First-principles data

Calculations on Al$_{3}$BP$_{2}$As$_{2}$ [Pmm2] with PBEsol (remark: without LO-TO splitting) yield a highest phonon wavenumber at q = 0 (without LO–TO splitting) of 599 cm-1.
Calculations on LaCoCd$_{5}$ [P4/mmm] (lattice parameters set to LaCoIn$_{5}$ values) with HSE06 (remark: doubtful: the cells may be in different spin or electronic states, so their differences needn't come from the stated change; without LO-TO splitting) yield a highest phonon wavenumber at q = 0 (without LO–TO splitting) of 190 cm-1.
With PBEsol, we obtain for BaAl$_{2}$Se$_{2}$Te$_{2}$ [Cccm] (uniaxial [100] strain of +1%) (remark: without LO-TO splitting) a highest phonon wavenumber at q = 0 (without LO–TO splitting) of 389 cm-1.
With SevenNet-l3i5+D3(BJ) (machine-learned potential), we obtain for BaSrCa$_{2}$Ge$_{2}$ [Pmn2$_{1}$] (remark: without LO-TO splitting) a highest phonon wavenumber at q = 0 (without LO–TO splitting) of 179 cm-1.